{"formula": "ordered In₀.₅GaAl₀.₅O₃", "sg": "R3, no. 146", "case": "cadmium-for-indium substitution, 1/4 substitution", "xc": "LDA", "substitutional energy [eV]": 3.18}
{"formula": "Hf1 Se1 Te1", "sg": "P3m1, no. 156", "xc": "PBE+D3(BJ)", "cell length a [Å]": 3.798, "c lattice constant [Å]": 6.381, "ρ [g/cc]": 8.023, "average distance from each atom to its closest neighbor [Å]": 2.736, "average spacing between neighboring layers [Å]": 6.381}
{"formula": "hcp Ag", "case": "(112̄0) surface, 7.3 Å slab", "xc": "LDA", "electron work function [eV]": 4.64, "experimental value": "Ag (Fm-3m): work function 4.26 eV (pure bulk)"}
{"formula": "ordered As₂S₁.₅Se₁.₅", "sg": "Cm, no. 8", "case": "two-dimensional (2D) nanosheet, 2 monolayers", "xc": "PBE+D3(BJ)", "calculated smallest valence-to-conduction band gap at the same k-point [eV]": 0.887}